DFT results

Within HSE06+D3(BJ)//r²SCAN+rVV10, Na/Cl/Si(100)-(2×1) (single Na adatom, one Cl per dimer atom) (remark: the same calculation in r2SCAN+rVV10 missed its lab check on metal adatoms; may depend on the cell and k-mesh) is found to have an adatom adsorption energy, E<sub>ads</sub> = E(slab+atom) − E(slab) − E(atom) of -2.442 eV.
Within DD-PBE0 on HSE06 geometries, W on Hf's site next to a vacancy of Hf in monoclinic HfO2 (space group P21/c) (charge -3, spin 1/2, about C1 symmetry, nucleus: Hf with 7 O at 2.06 to 2.25 Å, 3.48 Å from the atom with the most spin) is found to have a Voronoi spin population of the atom of 0.002 electrons.
IrF<sub>6</sub>* → IrF<sub>5</sub>* + F* on Ir(111) precovered with 15.5 Zn/nm² (1.03 nm² surface supercell) was studied in r²SCAN+rVV10//rev-vdW-DF2 (remark: the same calculation in rev-vdW-DF2 missed its lab check on clean surfaces' barriers; it binds differently on the clean surface), where its ΔE<sub>TS</sub> relative to the clean surface (gas-phase reference for both) equals -1.45 eV.
Within RPBE on rescaled rev-vdW-DF2 geometries, Si/Ti-terminated TiSi(210) with one outermost Si atom replaced by Ru (axes b < c < a) (remark: the same calculation in rev-vdW-DF2 missed its lab check on pure metals) is found to have a substitutional energy of Ru at the Si site (μ_Ru and μ_Si from the pure solids) of 1.57 eV and an impurity segregation energy, E(this site) − E(same site type 5.0 Å deep) of 0.15 eV.
Within HSE06 ΔSCF on r²SCAN+rVV10 geometries, a Ti atom (in C9H21O3Ti; bonded to 3 O, and to 2 O of the surface) of the adsorbed product of the step Ti(OiPr)4 → Ti(OiPr)3* + OiPr* on bare, unpassivated (101) surface of the anatase polymorph of TiO<sub>2</sub> (θ = 0.86 nm⁻²) (remark: not checked against measurements; the product may have lower forms; less sure for a transition metal in a compound) is found to have a core-level Ti 2p3/2 binding-energy shift (relative to Ti bonded to 4 O in gaseous Ti(OiPr)4) of 1.13 eV.
Mo-N cleavage by F⁻(aq) in MoO<sub>2</sub>(OH)-NHMoO<sub>2</sub>OH (oxidized Mo nitride surface, cluster model) (3 additional explicit water molecules, 1 M etchant, pathway in which the metal first binds the incoming group) was studied in PBE0-D3(BJ)/SMD//B3LYP-D4 (remark: this method missed its lab check; the change with temperature is unreliable; the metal has fewer neighbors than in many solids, so may react far more easily than its film; the metal may hold too few waters; ωB97M-V's barriers on metals are below measured ones; forms with a further bridge, which can be much lower, were left out), where its decadic logarithm of the Eyring–Polanyi rate per bond in s⁻¹ at 80 °C with etchant at 1 mol dm⁻³ equals 11.5.
Within r²SCAN ΔSCF on r²SCAN+rVV10 geometries, a surface Si atom (bonded to F and 3 N; 1.7 Å below the adsorbate-free surface's top heavy atom) beside adsorbed atomic O on amorphous Si<sub>3</sub>N<sub>4</sub> with surface densities of 4.3 F per nm² and 4.3 NH per nm² (θ = 0.86 nm⁻²) (remark: its lab check passed, but had no case like this; one small patch, and a learned potential made the glass; the surface is metastable, as it has a lower form; a bond of the surface opens) is found to have a Si 2p3/2 binding energy (referenced to the vacuum level of the adsorbate-free surface, calibrated to one measured line) of 107.54 eV, a ΔE<sub>B</sub>(Si 2p3/2) relative to the substrate line of 0.53 eV, a Si 2p3/2 core-level shift excluding final-state screening, relative to the same line of the substrate of -0.03 eV and a Si 2p3/2 final-state shift vs. the substrate line of 0.56 eV.
A Hf atom (bonded to 4 O, and to O of the surface) of intact adsorbed Hf(OEt)4 on OH-terminated amorphous SiO<sub>2</sub> (4.1 OH nm⁻²) (θ = 0.34 nm⁻²) was studied in HSE06 ΔSCF on r²SCAN+rVV10 geometries (remark: its lab check passed, but had no case like this; one small patch, and a learned potential made the glass; the surface is metastable, as it has a lower form; its calibration, in a metal, may not carry over; at best metastable, as a reacted form is lower; less sure for a transition metal in a compound), where its Hf 4f7/2 binding energy (referenced to the vacuum level of the adsorbate-free surface, calibrated to one measured line) equals 21.74 eV.
Si<sub>Zr</sub>–Y<sub>Zr</sub> in m-zirconium oxide (charge 0, spin 1/2, about C1 symmetry, nucleus: O with 3 Zr at 2.10 to 2.22 Å and 1 O at 2.18 Å, 2.18 Å from the atom with the most spin) was studied in r²SCAN on HSE06 geometries (remark: a lower, rearranged state exists; in a test radical the isotropic part was over 25% off the all-electron value), where its isotropic hyperfine parameter a for ¹⁷O equals -72.4 MHz and its axial component of the ¹⁷O hyperfine tensor, (A∥ − A<sub>iso</sub>)/2 equals -56.6 MHz.
Within r²SCAN+rVV10, the band of the Zn-O stretch of OH bonded to two Zn (one mode per cell) at the reacting site after the step O-AlCl2* + H2O → O-AlCl(OH)* + HCl (earlier: AlCl3 monomer binds at O-H and loses Cl as HCl) on amorphous InGaZnO4 with 6.9 OH per nm² (1.2 nm² cell) (remark: one small patch, and a learned potential made the glass; noisy force constants; the product may have lower forms; less sure, as it couples to atoms that were held) is found to have a band composition (share of the assigned motion) of 69 %.
Within HSE06-D3(BJ)//r²SCAN+rVV10, the reaction Al* + F* + Al(CH3)3(g) → Al(CH3)* + AlF(CH3)2(g) at a top Al atom (originally bonded to 3 F and 3 O) on fluorinated α-Al<sub>2</sub>O<sub>3</sub> (0001) surface with an F coverage of 10.2 nm⁻² (surface: rebuilt, cell area: 1.37 nm²) (remark: not checked against measurements; a state may be metastable; the surface has many rebuilt forms, and lower ones may exist) is found to have an energy change on ligand uptake of -0.27 eV.
Within PBEsol ΔSCF on r²SCAN geometries, an O atom (bonded to 1 Ti at 1.87 Å and 2 Hf at 2.07 to 2.27 Å; 2.0 Å from the defect's centre; 2.1 Å into the monoclinic HfO2(010) from the electrode's outer plane) at a Ti vacancy (in the electrode's outer plane) in a stack of m-phase HfO<sub>2</sub>(010) film between TiN(001) contacts with 3.7 added oxygen atoms per square nanometer (remark: atoms' shifts narrowly missed their lab check; one small model of the interface; includes a wider rearrangement of the stack; atoms move off their sites) is found to have an O 1s binding energy shift with respect to the same atom without the defect of 0.44 eV, a contribution of initial-state effects to the oxygen 1s XPS shift compared with the same atom without the defect of 0.35 eV and an O 1s ΔBE, final-state part (with defect minus without, same atom) of 0.09 eV.
N<sub>O</sub>–P<sub>Si</sub> in zircon (ZrSiO<sub>4</sub>) (charge -1, spin 1/2, about C1 symmetry, nucleus: O with 1 Si at 1.61 Å and 2 Zr at 2.19 to 2.21 Å, 2.21 Å from the atom with the most spin) was studied in r²SCAN on HSE06 geometries (remark: this charge is never the stable one; the sign means little, as η is near 1), where its ¹⁷O quadrupole coupling constant equals -2.50 MHz.
A Zn atom (bonded to 4 O; 3.74 Å from the defect) at an O vacancy holding two H (charge +2; as one H on metal and a hydroxyl; the missing O was bonded to 1 Ga and 3 Zn; nearest metals Ga at 1.7 Å, Zn at 2.1 Å, Zn at 2.3 Å, Zn at 2.9 Å and Ga at 3.4 Å) in non-crystalline Ga-Zn oxide of metal composition Ga:Zn = 1:2 was studied in r²SCAN (remark: such values missed their lab check; a learned potential made the glass), where its electric quadrupole interaction constant C_Q(⁶⁷Zn) equals -17.2 MHz and its EFG asymmetry parameter η equals 0.69.
Within r²SCAN+rVV10, an MFM capacitor at V = 0 (film: Pca21 HfO<sub>2</sub> (111), both electrodes: Ru (0001)) (6 cation planes thick, hcp Ru strained to fit the film, abrupt single-domain model, polarization counted from cubic fluorite, with 1 O removed for each outermost cation at its top interface, polarized toward the top interface) (remark: the same calculation in HSE06 missed its lab check) is found to have an n-type Schottky barrier with polarisation pointing away from the interface of 1.97 eV, a conduction-band offset from the electrode Fermi level (P toward the interface) of 1.59 eV, a Φ<sub>p</sub> (P pointing away from the interface) of 2.93 eV and a Φ<sub>p</sub> (P pointing toward the interface) of 3.31 eV.
Within PBEsol, NaCl-type AlN with 12.5% Mg and 12.5% Zr substitution on the cation sublattice (fully relaxed, single Al<sub>36</sub>Mg<sub>6</sub>Zr<sub>6</sub>N<sub>48</sub> SQS) (remark: the same calculation in r2SCAN+rVV10 missed its lab check) is found to have an energy relative to the wurtzite-type (B4) structure of 76.4 meV per formula unit.
Within PBEsol on r²SCAN+rVV10 geometries, a shorted capacitor of polar (Pca21) Hf0.5Zr0.5O2 (001) between O-ended RuO2(100) electrodes (8 cation planes thick, ordered alloy, rutile RuO2 strained to fit the film, abrupt single-domain model, polarization counted from cubic fluorite, with 1/2 O removed and 1/2 N added for each outermost cation at its top interface, at the bottom electrode) (remark: the same calculation in r2SCAN+rVV10 missed its lab check; an electrode reconstructed; sensitive to spin; includes any change in the interface's bonding) is found to have a Φ<sub>n</sub>(P away from electrode) − Φ<sub>n</sub>(P toward electrode) of 1.70 eV.
SiH<sub>2</sub>Cl<sub>2</sub>(ads) → SiHCl<sub>2</sub>(ads) + H(ads) on WSi<sub>2</sub>(112) (tetragonal, Si termination, O precoverage 14.5 nm⁻²) (1.24 nm² surface supercell) was studied in optB88-vdW//rev-vdW-DF2 (remark: the same calculation in rev-vdW-DF2 missed its lab check on clean surfaces' barriers; the layer has a lower arrangement that the search missed; the barrier may be too high, as the path starts above the reactants' lowest state; the surface itself rearranges; the layer rearranges into a higher form than its reference, and a lower one may exist; may include a further rebuilding of the surface), where its transition-state level on the energy profile, with the gas-phase reactant as zero equals 2.20 eV and its ΔE<sub>TS</sub> relative to the clean surface (gas-phase reference for both) equals 2.32 eV.
Within PBEsol + Kubo-Greenwood, randomly placed As atoms on Rh sites in metallic rhodium (Rh) (space group Fm-3m) (defect-to-lattice-site ratio 2.9:100, frozen ions, orientationally averaged) is found to have a ρ<sub>res</sub> of 11.5 uOhm cm and a specific residual resistivity of the defects ρ<sub>0</sub>/c of 4.0 μΩ cm per % of sites.
Within optB88-vdW//rev-vdW-DF2, the elementary step Ru(chd)(CO)<sub>3</sub>(ads) → Ru(cyclo[CH<sub>2</sub>CHCHCHCHCH])(CO)<sub>3</sub>(ads) + H(ads) on NH-precovered Ru(10-15) (5.9 NH/nm²) (1.69 nm² cell, chd: 1,3-cyclohexadiene) (remark: the same calculation in rev-vdW-DF2 missed its lab check on clean surfaces' barriers; the layer rearranges into a higher form than its reference, and a lower one may exist; the search may have missed a lower arrangement of the layer; DFT didn't follow the whole path) is found to have a transition-state level on the energy profile, with the gas-phase reactant as zero of -1.38 eV.
An ordered alloy with B on 1 of 2 Al sites in aluminium nitride (AlN) (space group P6<sub>3</sub>mc) (AlBN<sub>2</sub> on the wurtzite lattice, uncharged Cm cell, B filling entire (0001) planes, pure shear on (10-10) toward [-12-10], all other stresses held at zero) was studied in r²SCAN (remark: the cell distorts with no load, and only one orientation of that was followed; B has broken a bond, so the cell is no longer wurtzite; on a k-mesh that may miss the band edges), where its calculated band gap at 14% shear strain (highest occupied to lowest unoccupied level, zero if the dopant adds carriers) equals 2.63 eV, its calculated band gap at 15.8% shear strain (highest occupied to lowest unoccupied level, zero if the dopant adds carriers) equals 2.45 eV and its calculated band gap at 17.5% shear strain (highest occupied to lowest unoccupied level, zero if the dopant adds carriers) equals 2.28 eV.
an adsorbed iron cluster of 6 atoms on single-layer MoSe<sub>2</sub> was studied in r²SCAN+rVV10 (remark: this method missed its lab check; reactions weren't searched for, so a lower one may exist), where its energy difference E(surface bonds broken) − E(lowest intact form) equals -1.83 eV.
The reaction C(CH3)3* → H* + CH2C(CH3)2(g) (β-hydride elimination; the group's β H atom goes to a surface Ga atom that is two bonds from its site) at the two atoms of one dimer (Ga-C(CH3)3 and bare As) on otherwise clean GaAs(001)-c(4×4)α (the dimer is the middle one of its block, 1.28 nm² cell) was studied in RPBE//r²SCAN+rVV10 (remark: not checked against measurements), where its ΔE<sub>rxn</sub> (separated products) equals 0.86 eV, its reaction energy to the adsorbed products, before desorption equals 0.80 eV and its desorption energy of the volatile product equals 0.06 eV.
Within RPBE//r²SCAN+rVV10, a neutral Te atom on As's site in clean GaAs(001)-c(4×4)β surface (surface cell area 1.28 nm²) (remark: r2SCAN+rVV10 missed its lab check; may include the trapping of the dopant's carrier) is found to have an E<sub>seg</sub>, L8 → L1 (negative if favorable) of -0.51 eV, a segregation energy from the eighth atomic layer to the second atomic layer (a fourfold site next to two anions) (negative if favourable) of -0.31 eV, a segregation energy from the eighth atomic layer to the second atomic layer (a threefold site next to one anion) (negative if favourable) of -0.89 eV, a segregation energy from the eighth atomic layer to the fourth atomic layer (negative if favourable) of -0.37 eV and an energy of the substituent in layer 6 relative to layer 8 (negative if favourable) of -0.12 eV.